First-principles data

Calculations on triclinic ordered Cu2GeSTe1.5Se0.5 (space group P1) with r²SCAN yield a mean distance from Te to its 4 nearest neighbours of 2.566 Å. With r²SCAN, we obtain for Sr substituting for Bi in rhombohedral Bi (space group R-3m) (1 in 32) a lattice constant a of 4.523 Å, a lattice constant c of 12.43 Å, a mean distance from the doped site to its 6 nearest neighbours of 3.438 Å and a change in volume per atom of -0.180 %.